Calculated properties

According to Stillinger-Weber (force field), Cd3Zn2SeTe4 (space group I-4m2, tetragonal) (remark: without LO-TO splitting) has a highest phonon wavenumber at q = 0 (without LO–TO splitting) of 294 1/cm.
At the r2SCAN level, the Sc-Hf-Pt-Zn compound ScHfPtZn (space group P4mm, tetragonal) shows a Drude plasma energy ħω_p averaged over directions of 3.840 eV, an in-plane Drude plasma frequency of 4.242 eV, a c-axis unscreened plasma energy of 2.871 eV, a direction-averaged resistivity scaling figure of merit (ρ0λ) of 17.42 10⁻¹⁶ Ω m², a resistivity–mean free path product in the basal plane of 14.79 10⁻¹⁶ Ω m² and a c-axis resistivity scaling figure of merit (ρ0λ) of 27.07 10⁻¹⁶ Ω m².
According to PET-OMAD-S (machine-learned potential), the zinc indium gallium sulfide ZnInGaS4 (space group I-4, tetragonal) has a c44 of 32.02 GPa, a νH of 0.258, a longitudinal wave velocity of the polycrystalline aggregate of 4.227 km s⁻¹, a S-wave velocity of the polycrystalline material of 2.413 km s⁻¹ and a Debye temperature from elastic constants of 285.6 K.
According to HSE06, Zn8SeTe7 (space group P3m1, trigonal) has a volume per atom of 28.3 Å^3/atom.